Simulation summary

GGA-PBEsol run on CdI2-type IrTe2, relaxed using the r2SCAN functional (remark: without dispersion, so weakly bound layers or chains may lie too far apart) finished: average carrier speed at the Fermi level = 6.23 ×10⁵ m/s
GGA-PBEsol run on Hf2Hg [I4/mmm], relaxed using the r2SCAN functional (remark: the lattice has imaginary phonons at 295 K in one or more functionals) finished: average carrier speed at the Fermi level = 4.35 ×10⁵ m/s
LAK run on Ta5Ga3 [I4/mcm], relaxed using the r2SCAN functional finished: average carrier speed at the Fermi level = 3.30 ×10⁵ m/s
r2SCAN meta-GGA run on Zr2PdSb3 [P-4m2], relaxed using the r2SCAN functional finished: average carrier speed at the Fermi level = 6.03 ×10⁵ m/s
r2SCAN meta-GGA run on Mo2OsB2 [Pnnm], r2SCAN structure, axes c < a < b finished: average carrier speed at the Fermi level = 3.64 ×10⁵ m/s
HSE06 hybrid DFT run on ScCuGe [P-62m], relaxed using the r2SCAN functional finished: average carrier speed at the Fermi level = 4.68 ×10⁵ m/s
GGA-PBEsol run on Zr2Al4C5 [R-3m], relaxed using the r2SCAN functional finished: average carrier speed at the Fermi level = 4.62 ×10⁵ m/s
LAK run on MoAl5 [P6322], relaxed using the r2SCAN functional finished: average carrier speed at the Fermi level = 7.61 ×10⁵ m/s
r2SCAN meta-GGA run on D88 Zr5Si3, relaxed using the r2SCAN functional finished: average carrier speed at the Fermi level = 4.17 ×10⁵ m/s
r2SCAN meta-GGA run on Nb3Be2 [P4/mbm], relaxed using the r2SCAN functional finished: average carrier speed at the Fermi level = 3.83 ×10⁵ m/s
r2SCAN+SOC run on hcp Re [P63/mmc], r2SCAN structure (remark: the lattice has imaginary phonons at 295 K in one or more functionals) finished: average carrier speed at the Fermi level = 6.38 ×10⁵ m/s
LAK run on CoPdP [P4/nmm], relaxed using the r2SCAN functional finished: average carrier speed at the Fermi level = 4.23 ×10⁵ m/s
GGA-PBEsol run on NiHg4 [Im-3m], relaxed using the r2SCAN functional finished: average carrier speed at the Fermi level = 6.61 ×10⁵ m/s
r2SCAN+SOC run on ZrPdGe [Pnma], r2SCAN structure, axes b < a < c (remark: its Fermi surface is small, so slight doping could change this greatly) finished: average carrier speed at the Fermi level = 3.20 ×10⁵ m/s
GGA-PBEsol run on CaMgPd [Pnma], structure optimized with r2SCAN, axes chosen so that c > a > b finished: average carrier speed at the Fermi level = 6.59 ×10⁵ m/s
HSE06 hybrid DFT run on A15 Nb3Al [Pm-3n], relaxed using the r2SCAN functional (remark: the lattice has imaginary phonons at 295 K in one or more functionals) finished: average carrier speed at the Fermi level = 3.43 ×10⁵ m/s
r2SCAN+SOC run on Ca3Hg2 [P4/mbm], relaxed using the r2SCAN functional finished: average carrier speed at the Fermi level = 4.42 ×10⁵ m/s
HSE06 hybrid DFT run on Pd5Bi2 [C2/m], r2SCAN-optimized geometry with lattice parameters b < c < a finished: average carrier speed at the Fermi level = 6.85 ×10⁵ m/s
LAK run on Bi4I [C2/m], r2SCAN-optimized geometry with lattice parameters b < c < a (remark: without dispersion, so weakly bound layers or chains may lie too far apart) finished: average carrier speed at the Fermi level = 4.64 ×10⁵ m/s
LAK run on D019 Mg0.25Cd0.75 [P63/mmc], relaxed using the r2SCAN functional finished: average carrier speed at the Fermi level = 11.6 ×10⁵ m/s
GGA-PBEsol run on Pt2Mo-type VNi2, r2SCAN-relaxed structure, a < b < c finished: average carrier speed at the Fermi level = 3.93 ×10⁵ m/s
LAK run on MoPt2 [Immm], r2SCAN-relaxed structure, a < b < c (remark: the lattice has imaginary phonons at 295 K in one or more functionals) finished: average carrier speed at the Fermi level = 6.44 ×10⁵ m/s
r2SCAN+SOC run on MgAgSb [F-43m], r2SCAN structure (remark: without dispersion, so weakly bound layers or chains may lie too far apart) finished: average carrier speed at the Fermi level = 6.40 ×10⁵ m/s
LAK run on Sr3Rh8B6 [Fmmm], r2SCAN-relaxed structure, a < b < c finished: average carrier speed at the Fermi level = 4.84 ×10⁵ m/s
r2SCAN+SOC run on YNi4B [P6/mmm], relaxed using the r2SCAN functional finished: average carrier speed at the Fermi level = 4.25 ×10⁵ m/s
GGA-PBEsol run on CaAuIn [Pnma], structure optimized with r2SCAN, axes chosen so that c > a > b finished: average carrier speed at the Fermi level = 6.02 ×10⁵ m/s
LAK run on Ca5Au3 [I4/mcm], r2SCAN structure finished: average carrier speed at the Fermi level = 4.45 ×10⁵ m/s
HSE06 hybrid DFT run on Lu2Zn17 [R-3m], relaxed using the r2SCAN functional finished: average carrier speed at the Fermi level = 8.70 ×10⁵ m/s
HSE06 hybrid DFT run on Ni2TiIn [Fm-3m], r2SCAN structure (remark: the lattice has imaginary phonons at 295 K in one or more functionals) finished: average carrier speed at the Fermi level = 4.29 ×10⁵ m/s
LAK run on Y3Pd4 [R-3], relaxed using the r2SCAN functional finished: average carrier speed at the Fermi level = 4.48 ×10⁵ m/s
r2SCAN meta-GGA run on CaAuIn2 [Cmcm], r2SCAN structure, axes a < c < b finished: average carrier speed at the Fermi level = 8.68 ×10⁵ m/s
GGA-PBEsol run on Li2Rh3B2 [Pbam], r²SCAN meta-GGA geometry, axes labelled b, a, c from longest to shortest finished: average carrier speed at the Fermi level = 6.44 ×10⁵ m/s